Calculated properties

monoclinic potassium chromite in C2/m, No. 12 was studied in DFT (PBEsol), where its net magnetic moment μ equals 0.00 Bohr magnetons per atom.

orthorhombic Ir3La4Ge in Pmm2, No. 25 was studied in DFT (LDA) (remark: doubtful: it includes the strain energy of another functional's geometry), where its formation energy per atom equals -0.68 eV per atom.

rhombohedral Nb3HfO6 in R-3, No. 148 was studied in PET-OMat-S (machine-learned potential), where its G_Hill equals 63.31 GPa, its E_VRH equals 165.4 GPa, its C11 equals 231.4 GPa, its C12 equals 109.6 GPa, its C13 equals 96.08 GPa and its C33 equals 215.3 GPa.

cubic AlMnNb6 in Pm-3, No. 200 was studied in PBEsol+DMFT, where its maximum long-time d-shell magnetic moment in the paramagnetic phase equals 0.590 μB, its highest instantaneous on-site magnetic moment of the d electrons equals 2.301 μB and its quasiparticle mass enhancement equals 1.226.

tetragonal VNbY2O8 in I-4m2, No. 119 (+0.5% biaxial strain in the (110) plane) was studied in hybrid DFT (HSE06), where its perpendicular strain ε_⊥ along the (110) normal equals -0.630 %.

tetragonal Al2RhV5 in P-4m2, No. 115 was studied in DFT (r2SCAN), where its formation energy per atom equals -0.39 eV per atom.

Within DFT (LDA), rhombohedral Al4Ir2Mn in R-3m, No. 166 is found to have a computed VBM–CBM gap of 0.00 eV.

α-yttrium disilicate (+1% uniaxial strain along [001]) was studied in B3PW91, where its computed VBM–CBM gap equals 6.85 eV.

Within DFT (r2SCAN), tetragonal Sn2ZnY in P4/nmm, No. 129 is found to have a mean atomic volume of 23.3 Å3/atom.

Within WC, orthorhombic Cd2Mg2Cs4Sb3As in Fmm2, No. 42 (at 0.5 GPa) is found to have a computed direct band gap of 0.418 eV.

Within HSE06+D3, monoclinic Bi2Sb2STe5 in P2/m, No. 10 is found to have a unit cell dimension a of 7.358 Å, a b of 4.253 Å, a c lattice constant of 10.50 Å, a crystallographic density D_x of 6.926 g/cm³, an average distance from each atom to its closest neighbor of 2.996 Å and a cell angle beta (conventional cell) of 103.6 degrees.

K2PbBr6 in I4/m was studied in PET-OMat-S+D3(BJ) (machine-learned potential), where its formation energy per atom equals -1.34 eV per atom.

ferroelectric orthorhombic zirconia was studied in DFT (PBEsol), where its frequency of the lowest Γ-point optical mode (negative values denote imaginary frequencies) equals 124.4 cm⁻¹, its direction-averaged optical dielectric constant equals 5.524 and its mean long-wavelength refractive index equals 2.350. In the lab, ZrO2 (phase not stated) shows an electronic permittivity of 4.84 and a refractive index of 2.13.

Within DFT (r2SCAN), cubic VTlN2 in Fd-3m, No. 227 is found to have a frequency of the lowest Γ-point optical mode (negative values denote imaginary frequencies) of -150.9 cm⁻¹.

rhombohedral Pt3TeSe5 in R3, No. 146 was studied in HSE06+D3(BJ) (remark: doubtful: it includes the strain energy of another functional's geometry), where its formation energy per atom equals -0.45 eV per atom.

Within MACE-MPA-0 (machine-learned potential), cubic SnGd3N in Pm-3m, No. 221 is found to have a frequency of the lowest Γ-point optical mode (negative values denote imaginary frequencies) of 89.01 cm⁻¹.

Within r2SCAN+rVV10, rhombohedral carbon dioxide in R-3c, No. 167 (remark: doubtful) is found to have a hole effective mass (harmonic mean over directions) of 4.371 m_e.

hexagonal GaCaGe in P63/mmc, No. 194 was studied in DFT (r2SCAN), where its computed VBM–CBM gap equals 0.00 eV.

Within TM, Mo2CrMn3 in R-3m (remark: doubtful: it includes the strain energy of another functional's geometry) is found to have a formation energy per atom of 0.01 eV per atom.

SrGe2I6 in C2/m (+2% biaxial strain in the (001) plane) was studied in r2SCAN+rVV10, where its mean atomic volume equals 40.0 Å3/atom.

Within PET-OMat-S (machine-learned potential), monoclinic Sr4SbPBr2 in P21/m, No. 11 is found to have a frequency of the lowest Γ-point optical mode (negative values denote imaginary frequencies) of 26.74 cm⁻¹.

rhombohedral Al4Ga3InP8 in R3m, No. 160 was studied in MACE-MPA-0+D3(BJ) (machine-learned potential) (remark: without LO-TO splitting), where its highest-frequency Γ mode without LO–TO splitting equals 461 cm⁻¹.

Within SevenNet-l3i5 (machine-learned potential), tetragonal Ni2AgSbTe4 in I-42m, No. 121 is found to have a G_Hill of 5.94 GPa, an E_VRH of 17.25 GPa, a C11 of 65.00 GPa, a C12 of 56.25 GPa, a C13 of 55.44 GPa and a C33 of 69.30 GPa.

Within DFT (r2SCAN), tetragonal AlZn2Zr5 in I4/mmm, No. 139 is found to have a C33 of 123.3 GPa, a C44 of 74.62 GPa, a polycrystalline Poisson's ratio ν (Hill average) of 0.318, a longitudinal wave velocity of the polycrystalline aggregate of 4.986 km s⁻¹, an aggregate shear-wave velocity V_S of 2.575 km s⁻¹ and a Debye temperature from elastic constants of 317.9 K.